Calculated properties

Formula & Space group & System & Method & Remark & ²⁷Al principal hyperfine constant A_ii (smallest in magnitude) [MHz] & Aluminum-27 A-tensor principal value ranked second by magnitude [MHz] & Largest-magnitude principal value of the ²⁷Al hyperfine tensor [MHz] \\
\hline
wurtzite AlN & P63mc & B on Al's site next to Sc on Al's site, charge +1, spin 1/2, about Cs symmetry, nucleus: Al with 4 N at 1.88 to 1.90 Å, 4.61 Å from the atom with the most spin, mean of 2 alike & HSE & the isotropic part lacks core polarization & 2.31 & 2.33 & 5.84 \\
alpha-Al2O3 & R-3c & Ca on Al's site next to a vacancy of Al, charge -3, spin 1/2, about C1 symmetry, nucleus: Al with 6 O at 1.83 to 1.98 Å, 1.83 Å from the atom with the most spin & HSE & the isotropic part lacks core polarization & -25.0 & -27.4 & -27.9 \\